{"formula": "HCOO* dissociation to CO2* + H* at the (321) surface of molybdenum", "xc": "r2SCAN+rVV10//rev-vdW-DF2", "remark": "the same calculation in rev-vdW-DF2 missed its lab check", "forward barrier Ea,fwd, referenced to the adsorbed reactant [eV]": 0.75}
{"formula": "CH2CHCH(ads) → CHCHCH(ads) + H(ads) on Si-terminated CoSi2(111)", "xc": "optB88-vdW//rev-vdW-DF2", "remark": "the same calculation in rev-vdW-DF2 missed its lab check", "forward barrier Ea,fwd, referenced to the adsorbed reactant [eV]": 0.60}